DFT results

LAK on r²SCAN geometries run on amorphous InGaZnO4 (cooled at 270 K/ps), O atom (bonded to 1 In and 2 Ga at 1.86 to 2.07 Å), defect-free, quenched sample 8 (remark: such values missed their lab check; a learned potential made the glass) finished: ¹⁷O C_Q = 5.17 MHz